Q: What does PBE+D3(BJ) give for monoclinic PtZrSe<sub>4</sub> in C2/m (remark: doubtful)?
A: The electronic density of states near the Fermi level (within about 0.2 eV) is 0.168 states/eV per atom.

Q: What does r²SCAN give for tetragonal LiInO in P4/mmm ((001) biaxial strain, ε = +1.5%)?
A: The electronic density of states near the Fermi level (within about 0.2 eV) is 0.132 states/eV per atom, the strain energy per atom is 2.947 meV/atom and the mean biaxial stress (tension positive) is 2.247 GPa.

Task: estimate the r²SCAN result for orthorhombic CsB<sub>3</sub>C<sub>5</sub> in Amm2.
Answer: electronic density of states near the Fermi level (within about 0.2 eV) 0.170 states/eV per atom

Task: estimate the r²SCAN result for hexagonal MoTiTe<sub>4</sub> in P-6m2.
Answer: electronic density of states near the Fermi level (within about 0.2 eV) 0.230 states/eV per atom

Task: estimate the GGA-PBE result for hexagonal TiSSe in P6<sub>3</sub>mc (remark: doubtful).
Answer: electronic density of states near the Fermi level (within about 0.2 eV) 0.227 states/eV per atom

Q: What does GGA-PBEsol give for TiTa2NbN4 in P2/m?
A: The electronic density of states near the Fermi level (within about 0.2 eV) is 0.431 states/eV per atom.

Q: What does GGA-PBEsol give for tetragonal Co<sub>6</sub>NbAl in P4/mmm?
A: The electronic density of states near the Fermi level (within about 0.2 eV) is 1.217 states/eV per atom, the spin polarization near the Fermi level is -27.45 % and the maximum local spin moment is 0.795 μB.

Q: What does LDA give for rhombohedral TcLiAgCl<sub>6</sub> in R3?
A: The electronic density of states near the Fermi level (within about 0.2 eV) is 0.982 states/eV per atom.

Task: estimate the r²SCAN result for rhombohedral ZrCrCN in R3m (in the unit cell of CrTiCN).
Answer: electronic density of states near the Fermi level (within about 0.2 eV) 0.385 states/eV per atom, mean carrier speed at the Fermi energy 4.068 10⁵ m/s, spin polarization near the Fermi level 53.11 % and maximum local spin moment 2.367 μB

Q: What does r²SCAN give for cubic FeSi in P2<sub>1</sub>3 (in the unit cell of RuSi)?
A: The electronic density of states near the Fermi level (within about 0.2 eV) is 0.750 states/eV per atom, the spin polarization near the Fermi level is -44.18 % and the maximum local spin moment is 1.984 μB.

Q: What does r²SCAN give for cubic VSc<sub>3</sub>KP<sub>4</sub> in P-43m ((001) biaxial strain, ε = -1.2%)?
A: The electronic density of states near the Fermi level (within about 0.2 eV) is 0.818 states/eV per atom.

Q: What does r2SCAN+rVV10 give for monoclinic NbTe<sub>2</sub> in C2/m (under biaxial strain of +1.6% in the (001) plane, other dimensions fixed)?
A: The electronic density of states near the Fermi level (within about 0.2 eV) is 0.403 states/eV per atom.

Task: estimate the GGA-PBEsol result for a sheet of Mg3CuCl8.
Answer: electronic density of states near the Fermi level (within about 0.2 eV) 0.372 states/eV per atom, spin polarization near the Fermi level -98.14 % and maximum local spin moment 0.497 μB

Task: estimate the GGA-PBE result for TaSi2 in I4/mmm.
Answer: electronic density of states near the Fermi level (within about 0.2 eV) 0.282 states/eV per atom

Q: What does LDA give for trigonal Sn<sub>5</sub>Si<sub>2</sub>C in P3m1?
A: The electronic density of states near the Fermi level (within about 0.2 eV) is 0.309 states/eV per atom.

Task: estimate the LDA result for Na2PbGeS4 in C2/m.
Answer: electronic density of states near the Fermi level (within about 0.2 eV) 0.253 states/eV per atom

Q: What does GGA-PBE give for PtFe5 in P4/mmm?
A: The electronic density of states near the Fermi level (within about 0.2 eV) is 0.882 states/eV per atom, the spin polarization near the Fermi level is -45.31 % and the maximum local spin moment is 2.831 μB.

Q: What does vdW-DF-cx give for AlB2-type Zn<sub>2</sub>Sc (3 GPa)?
A: The electronic density of states near the Fermi level (within about 0.2 eV) is 0.682 states/eV per atom and the mean carrier speed at the Fermi energy is 4.779 10⁵ m/s.

Task: estimate the r2SCAN+rVV10 result for TaMoS3Se in P3m1.
Answer: electronic density of states near the Fermi level (within about 0.2 eV) 0.392 states/eV per atom

Q: What does GGA-PBE give for dhcp Pd ((0001) biaxial strain, ε = +2%)?
A: The electronic density of states near the Fermi level (within about 0.2 eV) is 2.316 states/eV per atom, the mean carrier speed at the Fermi energy is 2.100 10⁵ m/s, the strain energy per atom is 9.060 meV/atom and the mean biaxial stress (tension positive) is 4.405 GPa.

Q: What does WC give for Au3Ge in Fm-3m (at 15 GPa)?
A: The electronic density of states near the Fermi level (within about 0.2 eV) is 0.163 states/eV per atom and the mean carrier speed at the Fermi energy is 12.88 10⁵ m/s.

Task: estimate the GGA-PBE result for orthorhombic Ru<sub>3</sub>MoNb<sub>2</sub>Si<sub>3</sub> in Amm2.
Answer: electronic density of states near the Fermi level (within about 0.2 eV) 0.741 states/eV per atom

Q: What does r²SCAN give for tetragonal MgSbBiS in P4/nmm (3 GPa)?
A: The electronic density of states near the Fermi level (within about 0.2 eV) is 0.131 states/eV per atom.

Task: estimate the LDA result for monoclinic Al<sub>3</sub>CuAg in Cm (uniaxial strain ∥ [100]: +2.4%).
Answer: electronic density of states near the Fermi level (within about 0.2 eV) 0.321 states/eV per atom, strain energy per atom 2.399 meV/atom and uniaxial tensile stress (negative in compression) 1.542 GPa